Calculations on substitutional Se on the As site (site 3 of 5) in ordered AlP0.375As0.625 [Cm, monoclinic] (on 1 of 10 sublattice sites) with DFT (PBEsol) (remark: doubtful) yield a net magnetic moment of the simulation cell (spin only) of 0.000 μB and a maximum site-projected spin moment of 0.000 μB.
Calculations on a neutral Sc antisite on the Ge site in ScAuGe (scandium gold germanide) [P6_3mc, hexagonal] (calculated in a cell of 36 atoms) with DFT (r2SCAN) yield a mean outward displacement of first-shell atoms from the defect site of 0.028 Å and a largest displacement of a host atom of 0.162 Å.
Calculations on the (100) GeSnW surface [C2/m, monoclinic] (thickness t = 4.3 Å) with DFT (r2SCAN) yield a work function φ of 4.5 eV.
Calculations on the (11-20) CdPbSeTe surface [R3m, rhombohedral] (thickness t = 8.7 Å) with WC yield an electron affinity of 3.5 eV.
Calculations on the (001) PdSSe surface [P2_1/c, monoclinic] (thickness t = 5.6 Å) with DFT (r2SCAN) yield a work function φ of 5.1 eV.
With revPBE+D3(BJ), we obtain for a (010)-oriented film of Ga3Sn intermetallic (ca. 8 Å thick, in the ordered crystal's own setting, outermost Sn sites occupied by Pb) a mean density of states in a window of roughly ±0.2 eV centred on E_F of 0.247 states/eV per atom.
Calculations on Pd3Sb2Se2 [C2/m, monoclinic] with PW91 yield a mean density of states in a window of roughly ±0.4 eV centred on E_F of 0.342 states/eV per atom.
Calculations on Sb2Se2SnTe2 [R3m, rhombohedral] with PBE+D3(BJ) yield an E_f of -0.2 eV/atom.
With PBE+D3(BJ), we obtain for PtSTe3Ti [Pm, monoclinic] (remark: doubtful) a mean density of states in a window of roughly ±0.2 eV centred on E_F of 0.207 states/eV per atom.
With RPBE, we obtain for the (11-20) face of Li3InGa intermetallic [R3m, rhombohedral] (thickness t = 4.6 Å) a surface energy σ of 0.6 J/m2.
In experiments on ZrO2 (phase not stated), the electron affinity is 2.4 eV. Calculations on the (100) surface of ZrO2 [P42/nmc] (3.6 Å film) with DFT (PBEsol) yield an electron affinity of 2.6 eV.
With DFT (PBEsol), we obtain for the (110) surface of FeGa [Pm-3m] (8.1 Å film) a calculated bandgap energy of 0.0 eV.
With rSCAN, we obtain for KNaTa2O6 (potassium sodium tantalum oxide) [R3, rhombohedral] a harmonic mean of the directional hole effective masses of 4.141 m_e.
With DFT (PBEsol), we obtain for the (100) matlockite-type BaClH surface (thickness t = 10.9 Å) a surface energy σ of 0.5 J/m2.
With PBE0@PBE, we obtain for the (10-10) face of NaSrAs (sodium strontium arsenide) [P-62m, hexagonal] (thickness t = 13.5 Å) an electron affinity of 1.9 eV.
Calculations on a two-dimensional crystal of HfSeTe [P3m1, trigonal] (1 monolayer) with PET-MAD-S 1.6 (machine-learned potential) (remark: doubtful: it includes the strain energy of another functional's geometry) yield an E_f of -1.2 eV/atom.
Calculations on HfSn3S8 (hafnium tin sulfide) [P1, triclinic] with PBE+D3(BJ) yield a lattice parameter a of 3.645 Å, a lattice parameter b of 6.354 Å and a length of lattice vector c of 12.19 Å.
Calculations on YNbSi4 (yttrium niobium silicide) [C2, monoclinic] with DFT (PBEsol) (remark: doubtful: the average over energy may be far from the value at the Fermi level itself, and can even change the other way) yield a mean density of states in a window of roughly ±0.4 eV centred on E_F of 0.276 states/eV per atom.
Calculations on the (110) surface of Li2SiO3 [Cmc21] (9.2 Å film) with r2SCAN+D4 yield a calculated bandgap energy of 5.1 eV.
Calculations on the (110) face of Fe2CoAl intermetallic [P4/mmm, tetragonal] (thickness t = 7.7 Å) with DFT (PBE) yield a net magnetization of 1.5 μB per atom.
Calculations on P substituting for S (site 2 of 7) in WMo3S7Se [P3m1] (1 in 28) with PBE+D3(BJ) yield a lattice parameter a of 3.172 Å, a length of lattice vector c of 24.13 Å, a mean distance between the dopant and its 3 nearest neighbours of 2.419 Å and a relative change in volume per atom of -0.585 %.
With DFT (r2SCAN), we obtain for the (100) ordered W0.5Mo0.5N surface [Imm2, orthorhombic] (thickness t = 5.7 Å) a work function φ of 4.5 eV.
When Zr0.5Ti0.5O2 (orthorhombic, Pbcn) is measured, the density is 5.15 g/cm³ (theoretical density from unit cell). Calculations on ordered Zr0.5Ti0.5O2 [P2/c, monoclinic] with DFT (PBEsol) yield a lattice parameter a of 5.475 Å, a lattice parameter b of 5.490 Å, a length of lattice vector c of 5.751 Å, a mass density of 4.416 g/cm^3, a mean distance to the closest neighbouring atom of 1.949 Å and a cell angle beta (conventional cell) of 117.9 °.
Calculations on neutral Li at an interstitial site in beta-CSi (calculated in a cell of 32 atoms) with PBE0 (remark: doubtful) yield a net magnetic moment of the simulation cell (spin only) of 0.250 μB and a maximum site-projected spin moment of 0.003 μB.
With DFT (LDA), we obtain for the (100) C3Ge2Si5 surface [C2, monoclinic] (thickness t = 11.4 Å) an electron affinity of 4.4 eV.
Calculations on Ta2W2Mo intermetallic [Cm, monoclinic] with EAM (force field) yield a lowest optical-branch frequency at the BZ center (negative for an imaginary mode) of 90.77 cm⁻¹.
With DFT (PBEsol), we obtain for N8TeWZn6 [Pm, monoclinic] an average distance from W to its 4 nearest neighbors of 1.880 Å and an average distance from Te to its 4 nearest neighbors of 1.957 Å.
With DFT (r2SCAN), we obtain for the (110) CNTiZr surface [P4/mmm, tetragonal] (thickness t = 9.0 Å) a mean distance to the closest neighbouring atom of 2.147 Å, a separation of the film's two opposite outermost atomic planes of 6.866 Å and a separation of the closest pair of atoms of 2.006 Å.
With DFT (LDA), we obtain for the (001) face of FeVSi2 (iron vanadium silicide) [P2_1, monoclinic] (thickness t = 9.1 Å) (remark: doubtful) a mean density of states in a window of roughly ±0.2 eV centred on E_F of 0.797 states/eV per atom.
With DFT (r2SCAN), we obtain for C substituting for N (site 3 of 4) in Ga3AlN4 [P3m1] (1 in 16) (remark: doubtful: it includes the strain energy of another functional's geometry) a substitution energy of 3.7 eV.
With DFT (PBE), we obtain for the (111) Cu3Au-type MnPt3 surface (thickness t = 6.7 Å) a net magnetization of 1.1 μB per atom.
Calculations on a neutral C vacancy in Zr4CN3 [Pm-3m] (32-atom cell, from the pure elements) with DFT (PBEsol) (remark: doubtful) yield a formation energy of 1.2 eV.